Computed values

Crystal, System, Theory, Remark, Result
α-quartz SiO2(0001) with a geminal silanol density of 9.7 nm⁻², "etch step (*O)2SiF2 + H2S(g) → (*O)SiF2(SH) + *OH (H2S breaking the Si-O back bond), 1.44 nm² cell", r2SCAN+rVV10, not checked against measurements, E_ads = E(surface + reactant) − E(surface) − E(reactant) -0.50 eV; energy of the product state with respect to the non-interacting reactants 0.38 eV
H-terminated Si(001)-(2×1) except at the reaction site, "reaction Si3H8(g) → SiH(SiH3)2* + H* (dissociative adsorption) at neighbouring atoms of two dimers in one row (bare Si and bare Si), 2.36 nm² cell", HSE06-D3(BJ)//r2SCAN+rVV10, not checked against measurements, "adsorption energy before reaction, E(adsorbed) − E(separated) -0.74 eV; overall reaction energy, from the separated reactants to the product -3.04 eV"
otherwise H-covered Si(110), "reaction Ge2H6(g) → GeH3* + GeH3* (dissociative adsorption) at two bonded surface atoms (bare Ge and bare Ge), 1.25 nm² cell", r2SCAN+rVV10, not checked against measurements, "adsorption energy before reaction, E(adsorbed) − E(separated) -0.46 eV; reaction energy ΔE, separated reactants → product, at the most favorable site found -2.09 eV"